First-principles data

r²SCAN predicts that Al2 Cu2 Y1 in I4/mmm, no. 139 has an ε2^inter(3 eV) of 10 and an ε2^inter(5 eV) of 7.3. r2SCAN+U gives Mg30 O32 V1 Zn1 in P4/mmm, no. 123 an electron effective mass in the ab plane of 0.39 m_e and an electron effective mass along c of 0.36 m_e. r²SCAN predicts that Ag4 Al1 Ga2 in P-1, no. 2 has a mean Bader charge on silver atoms of -0.26 e, a mean Bader charge on gallium atoms of 0.05 e and a mean Bader charge on aluminum atoms of 0.95 e. r²SCAN gives Sc2HfGa6 in P6/mmm a DOS(EF) of 0.29 per eV per atom. r²SCAN gives Cs2Cu(SeO3)2 in C2/m a me* (DOS) of 12 m_e, an effective density of states at the conduction band edge at 300 K of 1.1e+21 cm⁻³, an energy offset of the next same-spin conduction band of 2.06 eV, a mh of 3.5 m_e, a density-of-states mass md* for holes of 6.1 m_e and an effective valence band density of states (300 K) of 3.8e+20 cm⁻³. r2SCAN+rVV10 gives Cs1 Rb1 Se5 in Cm, no. 8 a ⟨V_Bader⟩(Cs) of 36.1 Å3, a ⟨V_Bader⟩(Rb) of 28.8 Å3 and a ⟨V_Bader⟩(Se) of 31.8 Å3. r²SCAN gives Al1 Ca2 Rh2 Zn1 in Ibam, no. 72 an unscreened plasma frequency of 4.37 eV, a square root of the mean-square Fermi velocity of 6.00 ×10⁵ m/s, a ρ·λ of 16.9 ×10⁻¹⁶ Ω m², a minimum unscreened plasma frequency of 2.98 eV, a largest principal plasma frequency of 4.93 eV and a resistivity × MFP along the best axis of 13.7 ×10⁻¹⁶ Ω m². r2SCAN+U gives F8 V2 Zr1 in C2/m, no. 12 a volume per atom of 13.3 Å3/atom.